DFT results

Calculations on monoclinic FeAsP (space group P2/m, no. 10) with SevenNet-l3i5 (machine-learned potential) yield a shear modulus (VRH average) of 62.43 GPa, a Hill-averaged Young's modulus of 166.0 GPa, a Poisson's ratio (Voigt–Reuss–Hill average) of 0.330, a longitudinal acoustic velocity (polycrystalline average) of 6.191 km s⁻¹, a polycrystalline transverse sound velocity of 3.121 km s⁻¹ and a Debye temperature derived from elastic moduli of 432.6 K.
Calculations on tetragonal CsNa2PSe4 (space group I-42m, no. 121) with r²SCAN yield a shear modulus (VRH average) of 8.70 GPa, a Hill-averaged Young's modulus of 22.92 GPa, a single-crystal elastic constant C11 of 41.93 GPa, a single-crystal elastic constant C12 of 18.00 GPa and a single-crystal elastic constant C13 of 12.09 GPa.
Calculations on rhombohedral KBrF6 (space group R-3m, no. 166) with PET-MAD-S 1.6 (machine-learned potential) yield a shear modulus (VRH average) of 10.46 GPa, a Hill-averaged Young's modulus of 26.93 GPa, a single-crystal elastic constant C11 of 39.01 GPa, a single-crystal elastic constant C12 of 17.36 GPa, a single-crystal elastic constant C13 of 7.77 GPa and a single-crystal elastic constant C33 of 46.26 GPa.
With PET-OMat-S+D3(BJ) (machine-learned potential), we obtain for triclinic Na2Sb2TeSe3 (space group P1, no. 1) a shear modulus (VRH average) of 16.24 GPa, a Hill-averaged Young's modulus of 40.10 GPa, a Poisson's ratio (Voigt–Reuss–Hill average) of 0.234, a longitudinal acoustic velocity (polycrystalline average) of 3.060 km s⁻¹, a polycrystalline transverse sound velocity of 1.802 km s⁻¹ and a Debye temperature derived from elastic moduli of 197.8 K.
With PET-OMat-S (machine-learned potential), we obtain for orthorhombic NbGa (space group Pnma, no. 62) a shear modulus (VRH average) of 72.15 GPa, a Hill-averaged Young's modulus of 186.1 GPa, a highest Γ-point phonon frequency of the simulation cell of 280.9 cm^-1, a Poisson's ratio (Voigt–Reuss–Hill average) of 0.290, a longitudinal acoustic velocity (polycrystalline average) of 5.524 km s⁻¹ and a polycrystalline transverse sound velocity of 3.006 km s⁻¹.
Calculations on Ta2V (space group I4/mmm) with SevenNet-0 (machine-learned potential) yield a shear modulus (VRH average) of 30.35 GPa, a Hill-averaged Young's modulus of 86.84 GPa, a single-crystal elastic constant C11 of 268.0 GPa, a single-crystal elastic constant C12 of 184.2 GPa, a single-crystal elastic constant C13 of 195.3 GPa and a single-crystal elastic constant C33 of 212.5 GPa.
With MACE-MPA-0+D3(BJ) (machine-learned potential), we obtain for trigonal SrZrP2O8 (space group P-3m1, no. 164) a shear modulus (VRH average) of 34.69 GPa, a Hill-averaged Young's modulus of 89.07 GPa, a single-crystal elastic constant C11 of 152.4 GPa, a single-crystal elastic constant C12 of 87.92 GPa, a single-crystal elastic constant C13 of 29.93 GPa and a single-crystal elastic constant C33 of 79.43 GPa.
Calculations on hexagonal WTiCrC3 (space group P-6m2, no. 187) (ordered, space group P-6m2, 14% unlike pairs) with PET-OMat-S (machine-learned potential) yield a shear modulus (VRH average) of 189.7 GPa, a Hill-averaged Young's modulus of 467.4 GPa, a highest Γ-point phonon frequency of the simulation cell of 747.6 cm^-1, a configurational energy (P3m1 ordering taken as zero) of 0.876 meV atom⁻¹, a Poisson's ratio (Voigt–Reuss–Hill average) of 0.232 and a longitudinal acoustic velocity (polycrystalline average) of 7.755 km s⁻¹.
With PET-OMat-S (machine-learned potential), we obtain for monoclinic KNa2Au3AsP (space group Cm, no. 8) (Cm-ordered) a shear modulus (VRH average) of 8.74 GPa, a Hill-averaged Young's modulus of 23.71 GPa, a highest Γ-point phonon frequency of the simulation cell of 335.8 cm^-1, a configurational energy (R3m ordering taken as zero) of 0.501 meV atom⁻¹, a Poisson's ratio (Voigt–Reuss–Hill average) of 0.357 and a longitudinal acoustic velocity (polycrystalline average) of 2.437 km s⁻¹.
With MACE-MPA-0 (machine-learned potential), we obtain for tetragonal LiAgMoO4 (space group I-4, no. 82) a shear modulus (VRH average) of 11.27 GPa, a Hill-averaged Young's modulus of 30.20 GPa, a single-crystal elastic constant C11 of 39.34 GPa, a single-crystal elastic constant C12 of 21.49 GPa, a single-crystal elastic constant C13 of 29.69 GPa and a single-crystal elastic constant C33 of 53.40 GPa.
Calculations on trigonal SrCu2PbSb2 (space group P-3m1, no. 164) with PET-MAD-S 1.6 (machine-learned potential) yield a shear modulus (VRH average) of 30.88 GPa, a Hill-averaged Young's modulus of 77.15 GPa, a single-crystal elastic constant C11 of 110.0 GPa, a single-crystal elastic constant C12 of 43.08 GPa, a single-crystal elastic constant C13 of 26.88 GPa and a single-crystal elastic constant C33 of 67.05 GPa.
Calculations on trigonal Sn3Ni2 (space group P-3m1, no. 164) with PET-OMat-S (machine-learned potential) yield a shear modulus (VRH average) of 10.24 GPa, a Hill-averaged Young's modulus of 29.45 GPa, a single-crystal elastic constant C11 of 121.5 GPa, a single-crystal elastic constant C12 of 72.30 GPa, a single-crystal elastic constant C13 of 69.92 GPa and a single-crystal elastic constant C33 of 77.56 GPa.
Calculations on trigonal GaAl4BAs6 (space group P3m1, no. 156) with r²SCAN yield a shear modulus (VRH average) of 47.66 GPa, a Hill-averaged Young's modulus of 119.2 GPa, a single-crystal elastic constant C11 of 145.0 GPa, a single-crystal elastic constant C12 of 48.59 GPa and a single-crystal elastic constant C13 of 39.54 GPa.
With EAM (force field), we obtain for tetragonal Ti2TaMo5 (space group P4/mmm, no. 123) a shear modulus (VRH average) of 94.87 GPa, a Hill-averaged Young's modulus of 247.2 GPa, a highest Γ-point phonon frequency of the simulation cell of 298.6 cm^-1, a configurational energy (I4/mmm ordering taken as zero) of 2.368 meV atom⁻¹, a Poisson's ratio (Voigt–Reuss–Hill average) of 0.303 and a longitudinal acoustic velocity (polycrystalline average) of 5.889 km s⁻¹.
Calculations on rhombohedral CdSc4Sb4Se (space group R3m, no. 160) with PET-MAD-S 1.6 (machine-learned potential) yield a shear modulus (VRH average) of 7.80 GPa, a Hill-averaged Young's modulus of 22.17 GPa, a single-crystal elastic constant C11 of 57.87 GPa, a single-crystal elastic constant C12 of 39.03 GPa, a single-crystal elastic constant C13 of 40.14 GPa and a single-crystal elastic constant C33 of 66.65 GPa.
Calculations on cubic MgZr3C (space group Pm-3m, no. 221) with MACE-MPA-0 (machine-learned potential) yield a shear modulus (VRH average) of 56.34 GPa, a Hill-averaged Young's modulus of 144.9 GPa, a single-crystal elastic constant C11 of 180.4 GPa, a single-crystal elastic constant C12 of 78.96 GPa, a single-crystal elastic constant C44 of 60.45 GPa and a Poisson's ratio (Voigt–Reuss–Hill average) of 0.286.
With SevenNet-0 (machine-learned potential), we obtain for hexagonal TaWIr6 (space group P-6m2, no. 187) a shear modulus (VRH average) of 80.33 GPa, a Hill-averaged Young's modulus of 223.0 GPa, a single-crystal elastic constant C11 of 440.3 GPa, a single-crystal elastic constant C12 of 283.1 GPa, a single-crystal elastic constant C13 of 269.8 GPa and a single-crystal elastic constant C33 of 461.4 GPa.
Calculations on rhombohedral In2Ga3Al2Sb7 (space group R3m, no. 160) with PET-OMat-S (machine-learned potential) yield a shear modulus (VRH average) of 23.07 GPa, a Hill-averaged Young's modulus of 58.30 GPa, a single-crystal elastic constant C11 of 74.70 GPa, a single-crystal elastic constant C12 of 25.85 GPa, a single-crystal elastic constant C13 of 21.13 GPa and a single-crystal elastic constant C33 of 84.43 GPa.
Calculations on tetragonal Mo4AlSn (space group I422, no. 97) with MACE-MPA-0 (machine-learned potential) yield a shear modulus (VRH average) of 34.95 GPa, a Hill-averaged Young's modulus of 99.13 GPa, a single-crystal elastic constant C11 of 256.3 GPa, a single-crystal elastic constant C12 of 213.9 GPa, a single-crystal elastic constant C13 of 150.6 GPa and a single-crystal elastic constant C33 of 274.0 GPa.
Calculations on tetragonal NiPt5Zn4 (space group P4/mmm, no. 123) with PBEsol yield a shear modulus (VRH average) of 73.93 GPa, a Hill-averaged Young's modulus of 198.6 GPa, a single-crystal elastic constant C11 of 338.4 GPa, a single-crystal elastic constant C12 of 122.8 GPa, a single-crystal elastic constant C13 of 185.0 GPa and a single-crystal elastic constant C33 of 245.1 GPa.
Calculations on rhombohedral SrPdF6 (space group R-3m, no. 166) with PET-MAD-S 1.6 (machine-learned potential) yield a shear modulus (VRH average) of 24.19 GPa, a Hill-averaged Young's modulus of 64.42 GPa, a single-crystal elastic constant C11 of 80.69 GPa, a single-crystal elastic constant C12 of 54.80 GPa, a single-crystal elastic constant C13 of 41.01 GPa and a single-crystal elastic constant C33 of 150.7 GPa.
With PBEsol, we obtain for Na2HfF6 (space group Immm) a shear modulus (VRH average) of 28.66 GPa, a Hill-averaged Young's modulus of 73.25 GPa, a Poisson's ratio (Voigt–Reuss–Hill average) of 0.278, a longitudinal acoustic velocity (polycrystalline average) of 4.319 km s⁻¹ and a polycrystalline transverse sound velocity of 2.395 km s⁻¹.
Calculations on WPtNi2Ge2 (space group P4mm) with PET-OMat-S (machine-learned potential) yield a shear modulus (VRH average) of 48.11 GPa, a Hill-averaged Young's modulus of 133.1 GPa, a single-crystal elastic constant C11 of 219.4 GPa, a single-crystal elastic constant C12 of 165.7 GPa, a single-crystal elastic constant C13 of 167.9 GPa and a single-crystal elastic constant C33 of 286.9 GPa.
Calculations on tetragonal BaMoO4 (space group I41/amd, no. 141) with r²SCAN yield a shear modulus (VRH average) of 12.80 GPa, a Hill-averaged Young's modulus of 35.73 GPa, a single-crystal elastic constant C11 of 102.1 GPa, a single-crystal elastic constant C12 of 19.46 GPa and a single-crystal elastic constant C13 of 35.23 GPa.